First-principles data

- trigonal Cd6Mg5HgS6Te6 (space group P31m, trigonal): r2SCAN+D4 (remark: doubtful: it includes the strain energy of another functional's geometry) energy relative to the composition-weighted average of CdHgSTe and CdMgSTe in their P3m1 forms 14.98 meV atom⁻¹